Calculated properties

Formula	Symmetry	Method	Result
LaY2As2	P4/mbm, tetragonal	r2SCAN+rVV10	plasma frequency ωp 1.27 eV; rms Fermi velocity ⟨v_F²⟩^(1/2) 2.11 ×10⁵ m/s; ρλ 71.1 ×10⁻¹⁶ Ω m²; lowest plasma frequency ωp 0.95 eV; largest principal plasma frequency 1.74 eV; ρλ along the most favorable axis 40.1 ×10⁻¹⁶ Ω m²
AgInNpS4	Imma, orthorhombic	DFT-r2SCAN	net magnetization 0.00 Bohr magnetons per atom
Sn8Sb3	R-3m	r2SCAN+rVV10	N(EF) 0.47 per eV per atom
FeAuO3	C2/m, monoclinic	r2SCAN+U	effective mass of holes in the c direction 0.78 m₀; hole effective mass along the b axis 7.2 m₀